Computed values

Q: What does SG4 give for SrLa2SnO6 in R-3 (on the lattice of CaLa2SnO6)?
A: The average electron effective mass is 0.55 m0.

Task: estimate the hybrid DFT (HSE06) result for CsCl-type strontia (at 15 gigapascals).
Answer: average electron effective mass 0.46 m0
When SrO (Fm-3m) at ambient pressure is measured, the electron mass is 0.77 m_e (polaron, Hall mobility).